DFT results

1. Ti2Pd3Au2 (C2/m): r2SCAN ΔEf -0.51 eV/atom
2. YMg4Ag5 (P4/mmm): r2SCAN ΔEf -0.22 eV/atom
3. Mn2Pd3Au2 (C2/m): r2SCAN + spin-orbit coupling MAE per unit volume 0.19 MJ/m³, magnetic anisotropy energy (MAE) 0.066 meV per magnetic atom
4. Gd2S3-type Sc2O3 (Pnma): r2SCAN single-crystal elastic constant C11 312 GPa, single-crystal elastic constant C12 108 GPa, single-crystal elastic constant C13 165 GPa, single-crystal elastic constant C22 436 GPa, single-crystal elastic constant C23 92.3 GPa, single-crystal elastic constant C33 211 GPa
5. LiRhAl2 (Fm-3m): r2SCAN 4d-projected electron count per Rh site in the occupied bands 8.6, DOS-weighted average of E − EF over occupied Rh 4d states -2.99 eV, 3p-projected electron count per Al site in the occupied bands 2.2, DOS-weighted average of E − EF over occupied Al 3p states -3.55 eV
6. Yb3TaO6 (C2/m): r2SCAN ΔEf -3.38 eV/atom
7. Sr2Ca3Ag4 (P21/c): r2SCAN ΔEf -0.28 eV/atom
8. Sc6CrRu5 (Cmmm): r2SCAN ρλ product along the least favorable axis 13.7 ×10⁻¹⁶ Ω m²
9. La3Rh7Cu2 (R-3m): r2SCAN lanthanum 5d density of states at the Fermi energy per eV per lanthanum atom 0.25, lanthanum 4f density of states at the Fermi energy per eV per lanthanum atom 0.041, rhodium 4d density of states at the Fermi energy per eV per rhodium atom 0.82, copper 3d density of states at the Fermi energy per eV per copper atom 0.26
10. LaMg2Zn2Sn2 (R-3m): r2SCAN distance between nearest zinc atoms 2.66 Å, Mg–Zn nearest-neighbor distance 2.78 Å, Zn–Sn nearest-neighbor distance 2.86 Å, La–Sn nearest-neighbor distance 3.35 Å
11. Sr3Pd2Au9 (Immm): r2SCAN 4d-projected electron count per Pd site in the occupied bands 9.6, DOS-weighted average of E − EF over occupied Pd 4d states -2.23 eV, 5d-projected electron count per Au site in the occupied bands 9.8, DOS-weighted average of E − EF over occupied Au 5d states -4.24 eV
12. PdAuZn6 (C2/m): r2SCAN mean net atomic charge of Pd from Bader analysis -0.56 e, mean net atomic charge of Au from Bader analysis -0.79 e, mean net atomic charge of Zn from Bader analysis 0.23 e
13. AgIn7 (Fm-3m): r2SCAN 4d-projected electron count per Ag site in the occupied bands 9.8, DOS-weighted average of E − EF over occupied Ag 4d states -4.73 eV, 5s-projected electron count per In site in the occupied bands 1.3, DOS-weighted average of E − EF over occupied In 5s states -4.58 eV, 5p-projected electron count per In site in the occupied bands 1.8, DOS-weighted average of E − EF over occupied In 5p states -3.62 eV
14. Sr2Ni4Sb3As (P-4m2): r2SCAN Vzz(Sr) 0.63 ×10²¹ V/m², EFG asymmetry (Sr) 0.95, Sr NQCC (absolute value) 4.64 MHz, highest zero-field quadrupole resonance frequency of the Sr nuclei 0.713 MHz, Vzz(As) -13.6 ×10²¹ V/m², EFG asymmetry (As) 0.00
15. Sc2Zr (Cmcm): r2SCAN g(EF) 1.24 per eV per atom
16. Sr4Ag2N (I4/mmm): r2SCAN mean net atomic charge of Sr from Bader analysis 1.31 e, mean net atomic charge of Ag from Bader analysis -1.61 e, mean net atomic charge of N from Bader analysis -2.01 e
17. bismuth nickel manganese oxide (R3): r2SCAN+U bulk/shear modulus ratio 2.04, longitudinal elastic wave velocity (vl) 4.91 km/s, S-wave velocity VS 2.67 km/s, Debye velocity 2.98 km/s, θ_Debye 390 K, κL,min 1.1 W/(m·K)
18. AgBeAsO4 (I-4): r2SCAN r2SCAN Eg w/o SOC 2.24 eV
19. Tl2ReI4Cl2 (C2/m): HSE06 calculated Eg 1.90 eV
20. LaMg4In2 (P42/mnm): r2SCAN plasma frequency ωp 3.44 eV, root-mean-square Fermi velocity 4.53 ×10⁵ m/s, ρλ 20.2 ×10⁻¹⁶ Ω m², ħω_p,min 3.43 eV, ħω_p (max) 3.48 eV, product of resistivity and electron mean free path along the most favourable axis 19.9 ×10⁻¹⁶ Ω m²
21. K2CrWN4 (P1): r2SCAN ΔEf -0.63 eV/atom
22. Ba2As (Fm-3m): r2SCAN+rVV10 5p-projected electron count per Ba site in the occupied bands 6.0, DOS-weighted average of E − EF over occupied Ba 5p states -14.71 eV, 4s-projected electron count per As site in the occupied bands 1.8, DOS-weighted average of E − EF over occupied As 4s states -10.34 eV, 4p-projected electron count per As site in the occupied bands 4.9, DOS-weighted average of E − EF over occupied As 4p states -2.47 eV
23. Y4Cu2AuZn (R-3m): r2SCAN ε2^inter(0.5 eV) 69, ε2^inter(0.75 eV) 50, ε2^inter(1 eV) 29, ε2^inter(1.25 eV) 16, ε2^inter(1.5 eV) 10, ε2^inter(2 eV) 8.4
24. Ba2ZrO4 (Pbam): r2SCAN Bader volume averaged over Ba sites 23.2 Å^3, Bader volume averaged over Zr sites 10.8 Å^3, Bader volume averaged over O sites 15.4 Å^3
25. C7H8BiBr3Te (P21/c): r2SCAN+rVV10 energy above the convex hull 131 meV/atom, cohesive energy 4.27 eV/atom, density 3.50 g/cm^3, ΔEf with SOC -0.144 eV/atom
26. BaSc2Pd9 (R-3m): r2SCAN energy width ΔE of the hyperbolic window 0.00 eV, average interband ε₂ between 800 and 2500 nm 39
27. YbZnGaAl2 (I4mm): r2SCAN Bader volume averaged over Yb sites 17.1 Å^3, Bader volume averaged over Zn sites 23.9 Å^3, Bader volume averaged over Ga sites 26.7 Å^3, Bader volume averaged over Al sites 12.6 Å^3
28. Y5Ni2Sn (I4/mcm): r2SCAN ΔEf -0.46 eV/atom
29. Sr2AgSn6 (Amm2): r2SCAN average volume per atom 29.4 Å3/atom
30. Rb2PbRhCl8 (P-1): r2SCAN+rVV10 Vzz(Rh) -9.48 ×10²¹ V/m², EFG asymmetry (Rh) 0.15
31. Ag2Au8In3 (C2/m): r2SCAN average volume per atom 19.1 Å3/atom
32. Cs2Zn3SiAs4 (C222): r2SCAN+rVV10 5p-projected electron count per Cs site in the occupied bands 6.0, cesium 5p band centre (filled states only, valence band top at zero) -9.23 eV, 3d-projected electron count per Zn site in the occupied bands 10, zinc 3d band centre (filled states only, valence band top at zero) -7.21 eV, 3p-projected electron count per Si site in the occupied bands 2.5, 4s-projected electron count per As site in the occupied bands 1.8